DFT results

Calculations on MnFe₂Ni₉ (P-3m1) (+3% uniaxial strain along [11-20]) with PET-OMat-S (machine-learned potential) yield a volume of 11.2 A^3/atom.
Calculations on HfTi₃O₈ (C222) with DFT-PBEsol yield a volume of 12.0 A^3/atom.
Calculations on PZT 50/50 (Pb₂ZrTiO₆) (Amm2) (+1% uniaxial strain along [010]) with DFT-PBE yield a volume of 14.3 A^3/atom.
Calculations on Cd5SSe2Te2 (R3m) with DFT-PBE yield a volume of 31.5 A^3/atom.